Simulation summary

Q: What does HSE06 give for Ta on Hf's site next to interstitial H in HfO2 (Pca21) (in its lowest form at each charge) (remark: the supercell may bias an open shell's anisotropy; not checked against measurements)?
A: The CTL (0/-1) referenced to the valence band edge, cell volume changed hydrostatically by -1.5% is 4.898 eV, the CTL (0/-1) referenced to the valence band edge, cell volume changed hydrostatically by +1.5% is 4.756 eV, the thermodynamic transition level ε(0/-1) relative to the valence band maximum under -2% biaxial strain in the (001) plane is 4.712 eV, the thermodynamic transition level ε(0/-1) relative to the valence band maximum under +2% biaxial strain in the (001) plane is 4.859 eV, the thermodynamic transition level ε(0/-1) relative to the valence band maximum, uniaxial stress along [100] giving -1% strain is 4.812 eV and the thermodynamic transition level ε(0/-1) relative to the valence band maximum, uniaxial stress along [100] giving +1% strain is 4.839 eV.

Task: estimate the r²SCAN result for α-Ga2O3 (R-3c) doped with F on 4.17% of the O sites (2.6×10²¹ cm⁻³) (neutral dopants on a regular lattice, r2SCAN cell of the dopant-free crystal, SOC off) (remark: not checked against measurements).
Answer: number of free electrons donated by each dopant atom 1

Q: What does ωB97M-V//ωB97X-D3(BJ) give for the gas-phase dissociative ionization e⁻ + La(SMe)3 → La(SMe)2 + SMe⁺ (rearranged) + 2 e⁻ (remark: not checked against measurements)?
A: The thermochemical onset at 0 K is 11.76 eV.

Q: What does PBEsol give for an isolated Mo adatom on Al(111) whose top layer contains Mg at a fraction of 1/4 (remark: the same calculation in r2SCAN+rVV10 missed its lab check on metal adatoms; the adatom is metastable, as it's lower once it enters or rearranges the surface; functionals disagree on its spin; the added element's arrangement is assumed)?
A: The adatom adsorption energy E_ads (gas-phase atom as zero, negative if bound) is -4.001 eV.

Task: estimate the r²SCAN on HSE06 geometries result for the (Al_Si–C_Si) defect complex in β-silicon carbide (3C polytype, charge 0, spin 1/2, about Cs symmetry, nucleus: C with 1 C at 1.69 Å and 3 Si at 1.92 to 1.93 Å, 2.6 Å from the atom with the most spin).
Answer: Voronoi spin population of the atom 0.054 electrons

Task: estimate the r²SCAN result for amorphous TaB2 (remark: not checked against measurements; a learned potential made the glass).
Answer: density 11.28 g/cm³ and rough bulk modulus 250 GPa

Task: estimate the HSE06+D3(BJ)//r²SCAN+rVV10 result for a single Rh adatom on bare monoclinic ZrO2(-111) (unreacted with the surface) (remark: the same calculation in r2SCAN+rVV10 missed its lab check; rests on an intact structure that is metastable against reacting with the surface).
Answer: adatom binding energy Eb, free-atom reference (positive = bound) 2.37 eV

Q: What does transition-state theory on r²SCAN+rVV10 give for the reaction Se-Se + H2S → Se-SH + H-Se of one molecule with one Se-Se bond in GeSe2 (amorphous) (at one typical 2.35 Å bond, attacked Se bonded to 1 Se and 1 Ge, leaving Se bonded to 1 Se and 1 Ge at 94° to the bond) (remark: not checked against measurements; a learned potential made the glass; may be several orders of magnitude too high; the highest of 2 saddles; leaves out any barrier to the bond's final parting; a higher saddle may lie on the way; no tunnelling or back reaction)?
A: The decadic logarithm of the rate coefficient in s⁻¹ for a molecule in the site neighbouring the bond at 25 °C is -12.4 and the common logarithm of the rate per bond in s⁻¹ at sorption equilibrium with 1 bar of gas at 25 °C is -14.6.

Q: What does binary-encounter-Bethe (BEB) theory on G0W0 levels//ωB97X-D3(BJ) give for gaseous Si2H5(NiPr2) (name: (diisopropylamino)disilane) (remark: not checked against measurements)?
A: The position of the maximum in the electron ionisation cross-section is 68 eV.

Task: estimate the r²SCAN+rVV10 result for a C atom (in CH3; bonded to 3 H, and to Si of the surface) of reacted GaMe3 (split into C2H6ClGa (with Cl from the slab, with no bond to the surface) and CH3 (on Si)) on α-cristobalite SiO2(101) with 4.9 Cl per nm² (coverage 0.61 per nm²) (remark: other products may be lower).
Answer: r(C-H) 1.09 angstrom, adsorbate–surface C–Si bond length 1.83 angstrom and height h above the top non-H atom of the adsorbate-free slab -0.6 angstrom

Q: What does DD-RSH-CAM give for a substitutional vanadium impurity at the Sn site in alpha-tin monoxide (#129) (remark: an unsure finite-size correction; less sure for a partly filled d or f shell; a charge may not be stable; the host's gap may be too wide; this method missed its lab check)?
A: The E(+/0) - E_VBM is 0.02 eV and the E_CBM - E(+/0) is 0.54 eV.

Q: What does PBEsol on r²SCAN geometries give for amorphous La2O3 with one added Ir atom (mean over the most stable site of each cell) (remark: not checked against measurements; a learned potential made the glass; charge or spin leaves the guest in some cells; an electronic state is unsure)?
A: The E(+/-) - E_VBM is 2.19 eV.

Task: estimate the RPBE//r²SCAN+rVV10 result for the reaction Pd(CF3COO)* + Cl* + CF3COOH(g) → Pd(CF3COO)2* + HCl(g) at a top Pd atom (originally bonded to 4 Cl) on (110) facet of α-PdCl2 (surface unit cell of 1.55 nm²) (remark: not checked against measurements).
Answer: reaction energy of the ligand's uptake 0.60 eV

Q: What does PBE0-D3(BJ)/SMD//B3LYP-D4 with no outer waters give for the aqueous conversion of [V(C2H6O7P2)(H2O)4]⁺ (octahedral, triplet, ligand bound by 2 phosphoryl O, protonated at alcohol O and phosphoryl O ×2) to [V(C2H6O7P2)(H2O)5]⁺ (octahedral, triplet, ligand bound by 1 phosphoryl O, protonated at alcohol O and phosphoryl O ×2) (balanced by liquid water; ligand, in any protonation state: 1-hydroxyethane-1,1-diphosphonate) (remark: not checked against measurements)?
A: The standard Gibbs energy change (ΔG°, 25 °C) is 22.6 kJ/mol.

Q: What does HSE06 give for the (In_Sn–In_Sn) defect complex in cassiterite (tin dioxide) (charge +1, spin 3/2, about C1 symmetry, nucleus: Sn with 6 O at 2.01 to 2.16 Å, 5.17 Å from the atom with the most spin) (remark: a lower, rearranged state exists; a state with opposed spins is lower; the ground state is unsure; the isotropic part lacks core polarization)?
A: The principal ¹¹⁹Sn hyperfine coupling constant of smallest magnitude is 36.7 MHz, the intermediate-magnitude principal component of the tin-119 hyperfine interaction is 39.0 MHz and the principal ¹¹⁹Sn hyperfine coupling constant of largest magnitude is 43.7 MHz.

Task: estimate the RPBE//rev-vdW-DF2 result for the reaction Mo(CH2CHCH2)Cp(CO)2* → Mo(CH2CCH2)Cp(CO)2* + H* on Mo(321) precovered with 10.8 NH per nm² (1.67 nm² cell).
Answer: transition-state energy relative to the gas-phase reactant 1.78 eV

Task: estimate the r²SCAN result for Na on Ga's site at the threading edge (a-type) dislocation in GaN (P63mc) (Burgers vector 1/3⟨11-20⟩, line along [0001], glide plane (1-100), core structure: 5/7 ring, one defect per 10.4 Å of line) (remark: this method missed its lab check in Si).
Answer: binding energy to the dislocation, positive if they attract, Fermi level 51% of the way up the gap, charge +1 at the core and -2 in the bulk 2.17 eV, defect–dislocation interaction energy at defect charge q = +1, with attraction counted as positive 4.36 eV, defect–dislocation interaction energy at defect charge q = 0, with attraction counted as positive 3.23 eV and defect–dislocation interaction energy at defect charge q = -2, with attraction counted as positive 1.80 eV

Q: What does ωB97M-V/SMD//B3LYP-D4 give for Zn–S bond cleavage in Zn(OH)(H2O)2-SH (a cluster model of ZnS) by HF in aqueous solution (with 3 extra explicit water molecules and 1 M etchant, route where the new group first attaches to the metal) (remark: this method missed its lab check; the metal has fewer neighbors than in many solids, so may react far more easily than its film; the metal may hold too few waters; ωB97M-V's barriers on metals are below measured ones)?
A: The Gibbs free energy of activation ΔG‡ at 25 °C for the greatest climb from the reactants or any previously reached minimum is 66.3 kJ/mol and the log10 of the per-bond transition state theory rate in s⁻¹ at 25 °C in 1 M etchant is 1.2.

Q: What does r²SCAN with HSE06 band edges give for Ti_i in ordered AlSb0.125As0.875 (#216) (chemically ordered alloy, elemental reservoirs (Δμi = 0 for all species)) (remark: a lower state may be missing; not checked against measurements)?
A: The defect formation energy with EF halfway between the VBM and CBM is 1.01 eV and the energetically most favorable charge state, Fermi level halfway between VBM and CBM is 1 e.

Task: estimate the CCSD(T)//ωB97X-D3(BJ) result for the unimolecular decomposition of CoCl(CO)3(g) to Co(CO)3(g) and Cl(g) (remark: not checked against measurements; some of this molecule's thresholds have a large triples correction; a ground state's spin is unsure; spin-contaminated).
Answer: dissociation energy at 0 K 3.49 eV

Task: estimate the RPBE on r²SCAN geometries result for dissolved Li in RuTi (Pm-3m) (rich limits set by the pure elements or spontaneous vacancies, ignoring other compounds) (remark: the same calculation in r2SCAN missed its lab check; may not be converged with the cell's size; this route is in doubt).
Answer: activation energy for Ti-vacancy-mediated diffusion at equilibrium under Ru-rich conditions, referenced to the most stable site 4.77 eV and equilibrium Ea for Ti-vacancy-assisted diffusion from the ground-state site, Ti-rich 7.37 eV

Q: What does rev-vdW-DF2 give for chd adsorbed on Ir(111) precovered with 1.9 (EtCp) per nm² (1.61 nm² cell, chd: 1,3-cyclohexadiene)?
A: The shortest adsorbate-to-substrate C–Ir bond distance is 2.13 angstrom and the longest C-C bond length in the adsorbate is 1.53 angstrom.

Task: estimate the r²SCAN result for Si substituting for Mo at the coincidence interface of tetragonal MoSi2(110) with Si-terminated 3C-SiC(111) (one antisite atom per 0.71 nm², matched at 4:9 surface cells, rotated by 0.1°, SiC strained by -2% and -2.3%) (remark: not checked against measurements; an idealized interface, with no sites tried inside the SiC).
Answer: E_seg,min (from a substitutional site in bulk MoSi2, negative if bound) -3.36 eV

Q: What does r²SCAN+rVV10 give for polar o-Hf0.5Zr0.5O2 with 6.25% of the cations replaced by Sn (ε = 0% (biaxial), (001) film, Hf15Zr15Sn2O64 SQS supercell, uniform P reversal along the tetragonal-mediated path) (remark: this method missed its lab check; real films switch at far lower fields)?
A: The intrinsic coercive field from the maximum slope of the switching path, forward is 14.6 MV/cm and the Ec,int from the path's maximum slope, backward direction is 14.4 MV/cm.

Q: What does CCSD(T)//ωB97X-D3(BJ) give for the oxidative addition reaction Rh(CH2CHCH2)(CO)2 + HF → RhH(CH2CHCH2)F(CO)2 in the gas phase (remark: the same calculation in ωB97M-V missed its lab check on transition metals' reaction enthalpies; the path may end in a higher isomer of the product)?
A: The ΔHr(T = 298 K) is 51.6 kJ/mol.

Task: estimate the HSE06-D3(BJ)//r²SCAN+rVV10 result for the etch step (*Si)3Si(CH3) + HF(g) + HF(g) → (*Si)3SiF + CH4(g) + HF(g) (HF replacing CH3, with a second HF as the proton's relay) on slab of Si(111) in which every first-layer atom is bonded to one CH3 (1.15 nm² supercell) (remark: its k-points omit Γ, so the gap may be too wide).
Answer: calculated Eg of the thin slab before reaction, surface states included 1.81 eV, highest occupied level of the slab relative to the vacuum level before reaction -4.37 eV, E_LUMO − E_vac of the slab before reaction -2.56 eV, calculated band gap of the thin slab at the transition state, including surface states 1.80 eV, calculated gap between the highest occupied and lowest unoccupied levels of the thin slab, surface states included, after the step and loss of any gaseous product 1.80 eV and highest occupied eigenvalue of the reacted slab, referenced to the vacuum level, with no gas-phase products present -4.58 eV

Task: estimate the HSE06 result for a Si vacancy near the SiO2/Si0.75Ge0.25(110) interface (Si0.75Ge0.25 strained to Si) (2.6 angstroms inside the Si0.75Ge0.25 from interface 2, at a site with 2 Ge and 2 Si bonds) (remark: one site in one model).
Answer: net magnetic moment (spin only) in charge state -2 0.00 μ_B and shortest Si-Si distance across the vacancy in charge state -2 2.62 angstrom

Q: What does r²SCAN+rVV10//rev-vdW-DF2 give for CH3CH2OH* decomposition to CH3CHOH* + H* over Rh(111) in the presence of coadsorbed ethylcyclopentadienyl (EtCp) at 1.9 nm⁻² (1.57 nm² surface supercell) (remark: not checked against measurements; the slab's lower magnetic state isn't used)?
A: The reaction energy with each species adsorbed separately is -0.19 eV.

Task: estimate the HSE06 on r²SCAN geometries result for an O atom (neighbours Zn at 1.93 Å (which has 4 O), Zn at 2.02 Å (4 O), In at 2.18 Å (6 O), In at 2.29 Å (4 O); 3.2 Å from the defect) at an O vacancy holding one H (charge -1; as H on metal; the missing O was bonded to 2 In and 2 Zn; nearest metals Zn at 1.9 Å, In at 2.1 Å, In at 2.3 Å, Zn at 2.7 Å and Zn at 3.2 Å) in amorphous In-Zn-O with In:Zn = 1:2 (remark: such values missed their lab check; a learned potential made the glass; it may ionize in a larger cell; metals trap two of the electrons, and in HSE06 such forms are almost never as stable as charge +1).
Answer: oxygen-17 quadrupolar coupling C_Q 3.11 MHz and quadrupolar asymmetry parameter ηQ 0.20

Task: estimate the PBEsol result for wurtzite-type AlN with gallium substituted on 16.7% and lanthanum on 16.7% of the cation sites (zero stress, single Al32Ga8La8N48 SQS, homogeneous polarization switching via the nonpolar h-BN-like phase) (remark: not checked against measurements).
Answer: polarization switching barrier 293.9 meV per formula unit, E_reversed − E_initial (dopants fixed in place) 5.0 meV per formula unit and Ps = ΔP/2 along the c axis 120.8 μC/cm2

Task: estimate the r²SCAN+rVV10//rev-vdW-DF2 result for SiI2OCH3* → SiIOCH3* + I* on Si-terminated HfSi(210) (b < c < a) (remark: the same calculation in rev-vdW-DF2 missed its lab check).
Answer: forward barrier Ea,fwd, referenced to the adsorbed reactant 0.13 eV

Task: estimate the r²SCAN+rVV10//rev-vdW-DF2 result for the reaction Zr(MeCp)2(CH3)* → Zr(MeCp)2* + CH3* on Si-terminated ZrSi2(021) (axes c < a < b) (remark: this method puts whole depositions too far uphill).
Answer: reaction energy with each species adsorbed separately -1.22 eV